Simulation summary

crystal & space group & system & theory & remark & migration barrier for diffusion in three dimensions (without zero-point energy) [eV] & migration barrier for diffusion in three dimensions (with zero-point energy from r2SCAN) [eV] \\
\hline
hexagonal zirconium diboride & P6/mmm, No. 191 & Cl hopping between interstitial positions & r²SCAN+rVV10 on rescaled r²SCAN geometries & not checked against measurements & 1.14 & 1.11 \\